DFT results

Q: What does r2SCAN give for an O atom (bonded to 2 Ga and 1 Zn; 3.98 Å from the defect) at an O vacancy holding one H (charge -1; as H on metal; the missing O was bonded to 2 In and 1 Ga; nearest metals Ga at 1.8 Å, In at 2.2 Å, Zn at 2.7 Å, Ga at 3.0 Å and In at 3.2 Å) in low-density a-InGaZnO4 (ρ = 4.75 g/cm³) (remark: not checked against measurements; a learned potential made the glass; it may ionize in a larger cell; metals trap two of the electrons, and in HSE06 such forms are almost never as stable as charge +1; without the cell's charged background, about 0.2 eV higher per unit of positive charge; with the core hole its sign may differ)?
A: The O 1s binding energy shift in the initial-state approximation, relative to the O mean in the pristine film is 0.22 eV and the initial-state O 1s core-level binding energy shift relative to the same atom in the defect-free structure is 0.08 eV.